According to r2SCAN meta-GGA, Sn2O4C (P212121) has a distance to the next valence band of 0.00 eV.